* rhombohedral Sr3Ni2O6 (space group No. 167): r2SCAN+U and HSE06 static dielectric constant 13
* tetragonal Cu3NbO4 (space group No. 121), n-type carriers: r2SCAN with spin–orbit coupling (remark: The undoped crystal's own electrons and holes change the coefficient by 10 μV/K or more up to 10¹⁹ per cm³ at 300 K, up to 10²⁰ at 600 K and up to 10²⁰ at 900 K, and the second set's often at heavier doping and lower temperature too. Those values hang on the overlap, and on giving electrons and holes the same relaxation time. r2SCAN can close a real gap. HSE06 gives these bands a gap of 1.35 eV) Seebeck coefficient at 300 K (doping 1e+18 per cm³) -40 μV/K, Seebeck coefficient at 300 K (doping 1e+19 per cm³) -46 μV/K, Seebeck coefficient at 300 K (doping 1e+20 per cm³) -65 μV/K
* orthorhombic BaSm2O4 (space group No. 62): r²SCAN highest phonon frequency 574 cm-1, highest longitudinal phonon frequency at gamma 574 cm-1, mean phonon frequency 253 cm-1, Debye temperature of the mean phonon frequency 484 K, widest phonon gap 32 cm-1, zero point energy 47.0 meV/atom
* monoclinic Sr2WO5 (space group No. 15): r²SCAN (remark: has imaginary modes) most imaginary phonon frequency -182 cm-1, highest phonon frequency 881 cm-1
* triclinic PtAu2F8 (space group No. 2), T/K = 300: r2SCAN+rVV10 cubic forces at classical thermal displacements percent of harmonic 17, four phonon percent of heat carrying phonons scattering 21, tunnelling percent of conductivity 11
* triclinic TeSe (space group No. 1): r²SCAN powder d 291 pm/V, largest d with pump and harmonic polarised alike 478 pm/V, Miller ratio 0.055 pm/V
* orthorhombic Ca3Si2O7 (space group No. 46): r²SCAN largest longitudinal e 0.32 C/m², largest longitudinal d 3.6 pC/N, largest shear d 7.7 pC/N, size of hydrostatic d 0.5 pC/N, largest longitudinal g 44.2 mV m/N, largest thickness coupling k2 0.9 %
* monoclinic Pb3SbBr3 (space group No. 11): r2SCAN+rVV10 mean phonon frequency (Pb) 58 cm-1, mean phonon frequency (Sb) 107 cm-1, mean phonon frequency (Br) 81 cm-1